Within DFT (r2SCAN), an O atom (bonded to 2 In, 1 Ga and 1 Zn at 2.00 to 2.17 Å) in amorphous InGaZnO4 of low density (4.75 g/cm³) (defect-free, quenched sample 5) (remark: such values missed their lab check; a learned potential made the glass) is found to have a quadrupole coupling C_Q of ¹⁷O of 1.90 MHz and a field-gradient asymmetry η of 0.88.
An O atom (bonded to 3 Ga; 3.75 Å from the defect) at interstitial H (charge -1; as a hydroxyl; nearest metals Ga at 2.3 Å, Ga at 2.4 Å, In at 2.6 Å, Ga at 2.8 Å and Ga at 3.0 Å) in amorphous InGaO_x (In/Ga = 1/5) was studied in LAK on r2SCAN geometries (remark: such values missed their lab check; a learned potential made the glass; metals trap two of the electrons, and in HSE06 such forms are almost never as stable as charge +1), where its quadrupole coupling C_Q of ¹⁷O equals 5.36 MHz.
Within LAK on r2SCAN geometries, an O atom (bonded to 1 In, 1 Ga and 2 Zn; 2.76 Å from the defect) at an O vacancy holding one H (charge +1; as H on metal; the missing O was bonded to 2 In and 2 Zn; nearest metals Zn at 1.8 Å, In at 2.1 Å, In at 2.5 Å, Zn at 2.6 Å and In at 3.1 Å) in amorphous In-Ga-Zn oxide (In:Ga:Zn = 3:1:2) (remark: such values missed their lab check; a learned potential made the glass) is found to have a quadrupole coupling C_Q of ¹⁷O of -2.65 MHz.
Within LAK on r2SCAN geometries, an O atom (bonded to 4 Zn at 1.92 to 2.12 Å) (the higher in coupling of 2 such) in amorphous InZnO_x (In/Zn = 1/5) (defect-free, melt-quenched sample 1) (remark: such values missed their lab check; a learned potential made the glass) is found to have a quadrupole coupling C_Q of ¹⁷O of 2.89 MHz.
Within LAK on r2SCAN geometries, an O atom (bonded to 3 In at 2.07 to 2.25 Å) in amorphous InGaO_x (In/Ga = 3/1) (defect-free, melt-quenched sample 4) (remark: such values missed their lab check; a learned potential made the glass) is found to have a quadrupole coupling C_Q of ¹⁷O of -3.01 MHz.
An O atom (bonded to 2 In and 1 Zn at 1.89 to 2.17 Å) in amorphous phase of In-Ga-Zn-O with 2:2:1 cation stoichiometry (defect-free, melt-quenched sample 6) was studied in r2SCAN with semicore states (remark: such values missed their lab check; a learned potential made the glass), where its quadrupole coupling C_Q of ¹⁷O equals 3.51 MHz.
Within LAK on r2SCAN geometries, an O atom (bonded to 1 In, 1 Ga and 1 Zn; 3.07 Å from the defect) at an O vacancy holding one H (charge +1; as H on metal; the missing O was bonded to 1 In and 2 Zn; nearest metals Zn at 1.8 Å, Zn at 1.9 Å, In at 2.8 Å, Zn at 2.8 Å and Zn at 3.3 Å) in amorphous phase of In-Ga-Zn-O with 1:1:2 cation stoichiometry (remark: such values missed their lab check; a learned potential made the glass) is found to have a quadrupole coupling C_Q of ¹⁷O of 4.04 MHz.
Within DFT (r2SCAN), an O atom (bonded to 2 In and 1 Zn; 3.93 Å from the defect) at an O vacancy holding one H (charge -1; as H on metal; the missing O was bonded to 1 In and 2 Ga; nearest metals Zn at 1.7 Å, In at 1.8 Å, In at 2.3 Å, In at 2.4 Å and Ga at 3.5 Å) in amorphous In-Ga-Zn oxide (In:Ga:Zn = 4:1:1) (remark: such values missed their lab check; a learned potential made the glass; metals trap two of the electrons, and in HSE06 such forms are almost never as stable as charge +1) is found to have a quadrupole coupling C_Q of ¹⁷O of 5.04 MHz and a field-gradient asymmetry η of 0.22.
Within HSE06 on r2SCAN geometries, an O atom (bonded to 3 Ga at 1.86 to 1.91 Å) (the higher in coupling of 2 such) in amorphous GaZnO_x (Ga/Zn = 2/1) (defect-free, melt-quenched sample 2) (remark: such values missed their lab check; a learned potential made the glass) is found to have a quadrupole coupling C_Q of ¹⁷O of 5.91 MHz.
Within HSE06 on r2SCAN geometries, an O atom (of a hydroxyl; neighbours In at 2.10 Å (which has 5 O), In at 2.23 Å (5 O), In at 2.30 Å (5 O); H at 0.974 Å; 0.97 Å from the defect) at interstitial H (charge -1; as a hydroxyl; nearest metals In at 2.4 Å, In at 2.7 Å, In at 2.7 Å, In at 2.7 Å and In at 2.8 Å) in amorphous InZnO_x (In/Zn = 5/1) (remark: such values missed their lab check; a learned potential made the glass; it may ionize in a larger cell; metals trap two of the electrons, and in HSE06 such forms are almost never as stable as charge +1) is found to have a quadrupole coupling C_Q of ¹⁷O of -6.10 MHz and a field-gradient asymmetry η of 0.62.
An O atom (bonded to 4 In; 2.75 Å from the defect) at an O vacancy holding one H (charge -1; as H on metal; the missing O was bonded to 2 In and 2 Zn; nearest metals Zn at 1.5 Å, In at 2.1 Å, In at 2.2 Å, Zn at 2.4 Å and In at 3.4 Å) in amorphous phase of In-Ga-Zn-O with 2:1:1 cation stoichiometry was studied in HSE06 on r2SCAN geometries (remark: such values missed their lab check; a learned potential made the glass; it may ionize in a larger cell; metals trap two of the electrons, and in HSE06 such forms are almost never as stable as charge +1), where its quadrupole coupling C_Q of ¹⁷O equals 2.01 MHz.
An O atom (bonded to 4 In; 3.28 Å from the defect) at interstitial H (charge -1; as a hydroxyl; nearest metals In at 2.6 Å, In at 2.7 Å, In at 2.7 Å, In at 2.8 Å and In at 2.9 Å) in amorphous In₂O₃ was studied in DFT (r2SCAN) (remark: such values missed their lab check; a learned potential made the glass; it may ionize in a larger cell; metals trap two of the electrons, and in HSE06 such forms are almost never as stable as charge +1), where its quadrupole coupling C_Q of ¹⁷O equals 1.60 MHz and its field-gradient asymmetry η equals 0.60.
Within DFT (r2SCAN), an O atom (bonded to 1 In, 1 Ga and 2 Zn at 1.88 to 2.14 Å) in amorphous phase of In-Ga-Zn-O with 1:4:1 cation stoichiometry (defect-free, melt-quenched sample 1) (remark: such values missed their lab check; a learned potential made the glass) is found to have a quadrupole coupling C_Q of ¹⁷O of -1.11 MHz and a field-gradient asymmetry η of 0.54.
An O atom (bonded to 1 Ga and 3 Zn; 3.54 Å from the defect) at an O vacancy holding one H (charge -1; as H on metal; the missing O was bonded to 1 Ga and 2 Zn; nearest metals Zn at 1.8 Å, Zn at 2.1 Å, Zn at 2.7 Å, Zn at 2.7 Å and Ga at 2.9 Å) in amorphous GaZnO_x (Ga/Zn = 1/5) was studied in DFT (r2SCAN) (remark: such values missed their lab check; a learned potential made the glass; metals trap two of the electrons, and in HSE06 such forms are almost never as stable as charge +1), where its quadrupole coupling C_Q of ¹⁷O equals -3.10 MHz and its field-gradient asymmetry η equals 0.36.
An O atom (bonded to 2 Ga and 1 Zn at 1.85 to 2.01 Å) in amorphous phase of In-Ga-Zn-O with 1:3:2 cation stoichiometry (defect-free, melt-quenched sample 2) was studied in LAK on r2SCAN geometries (remark: such values missed their lab check; a learned potential made the glass), where its quadrupole coupling C_Q of ¹⁷O equals 4.05 MHz.
Within HSE06 on r2SCAN geometries, an O atom (bonded to 3 Ga; 2.65 Å from the defect) (the 2nd highest in coupling of 3 such) at an O vacancy holding two H (charge +2; as one H on metal and a hydroxyl; the missing O was bonded to 3 Ga; nearest metals Ga at 1.8 Å, Ga at 1.9 Å, Ga at 2.4 Å, Ga at 3.1 Å and Ga at 3.5 Å) in amorphous Ga₂O₃ (remark: such values missed their lab check; a learned potential made the glass) is found to have a quadrupole coupling C_Q of ¹⁷O of 4.80 MHz.
An O atom (bonded to 2 Ga and 2 Zn; 3.11 Å from the defect) at an O vacancy (charge 0; the missing O was bonded to 1 In and 2 Zn; nearest metals Zn at 1.6 Å, Zn at 1.7 Å, In at 1.9 Å, Zn at 3.0 Å and Zn at 3.0 Å) in amorphous In-Ga-Zn oxide (In:Ga:Zn = 1:3:6) was studied in DFT (r2SCAN) (remark: such values missed their lab check; a learned potential made the glass), where its quadrupole coupling C_Q of ¹⁷O equals -2.27 MHz and its field-gradient asymmetry η equals 0.77.
An O atom (bonded to 1 Ga and 3 Zn at 1.86 to 2.10 Å) in amorphous phase of In-Ga-Zn-O with 1:1:4 cation stoichiometry (defect-free, melt-quenched sample 2) was studied in LAK on r2SCAN geometries (remark: such values missed their lab check; a learned potential made the glass; the sign means little, as η is near 1), where its quadrupole coupling C_Q of ¹⁷O equals -2.71 MHz.
An O atom (bonded to 1 In and 2 Ga; 3.46 Å from the defect) at interstitial H (charge +1; as a hydroxyl; nearest metals Ga at 2.4 Å, Ga at 2.5 Å, In at 2.6 Å, In at 2.9 Å and In at 3.1 Å) in amorphous InGaO_x (In/Ga = 1/2) was studied in LAK on r2SCAN geometries (remark: such values missed their lab check; a learned potential made the glass), where its quadrupole coupling C_Q of ¹⁷O equals 5.04 MHz.
An O atom (bonded to 3 Ga; 3.41 Å from the defect) at interstitial H (charge -1; as H on metal; nearest metals Ga at 1.6 Å, Ga at 2.4 Å, Ga at 2.9 Å, Ga at 3.0 Å and Zn at 3.1 Å) in amorphous GaZnO_x (Ga/Zn = 5/1) was studied in DFT (r2SCAN) (remark: such values missed their lab check; a learned potential made the glass; usually not the lowest form at this charge), where its quadrupole coupling C_Q of ¹⁷O equals 6.38 MHz and its field-gradient asymmetry η equals 0.85.
Within LAK on r2SCAN geometries, an O atom (bonded to 2 In, 1 Ga and 1 Zn; 3.97 Å from the defect) at interstitial H (charge -1; as a hydroxyl; nearest metals In at 2.6 Å, In at 2.6 Å, In at 3.2 Å, Ga at 3.3 Å and Zn at 3.7 Å) in amorphous In-Ga-Zn oxide (In:Ga:Zn = 3:1:1) (remark: such values missed their lab check; a learned potential made the glass; metals trap two of the electrons, and in HSE06 such forms are almost never as stable as charge +1; the sign means little, as η is near 1) is found to have a quadrupole coupling C_Q of ¹⁷O of -1.74 MHz.
An O atom (bonded to 4 In; 2.90 Å from the defect) at an O vacancy holding two H (charge +2; as one H on metal and a hydroxyl; the missing O was bonded to 2 In, 1 Ga and 1 Zn; nearest metals Ga at 1.9 Å, Zn at 2.4 Å, In at 2.7 Å, In at 3.0 Å and In at 3.7 Å) in amorphous In-Ga-Zn oxide (In:Ga:Zn = 3:2:1) was studied in HSE06 on r2SCAN geometries (remark: such values missed their lab check; a learned potential made the glass; the sign means little, as η is near 1), where its quadrupole coupling C_Q of ¹⁷O equals 2.67 MHz.
Within LAK on r2SCAN geometries, an O atom (bonded to 3 In and 1 Ga at 1.93 to 2.29 Å) (the higher in coupling of 2 such) in amorphous InGaO_x (In/Ga = 2/1) (defect-free, melt-quenched sample 2) (remark: such values missed their lab check; a learned potential made the glass) is found to have a quadrupole coupling C_Q of ¹⁷O of 1.84 MHz.
An O atom (bonded to 1 In and 2 Ga; 2.83 Å from the defect) at an O vacancy (charge 0; the missing O was bonded to 1 In and 2 Ga; nearest metals Ga at 1.5 Å, Ga at 1.5 Å, In at 2.3 Å, Ga at 2.7 Å and Ga at 3.5 Å) in amorphous phase of In-Ga-Zn-O with 2:3:1 cation stoichiometry was studied in HSE06 on r2SCAN geometries (remark: such values missed their lab check; a learned potential made the glass; the sign means little, as η is near 1), where its quadrupole coupling C_Q of ¹⁷O equals 3.90 MHz.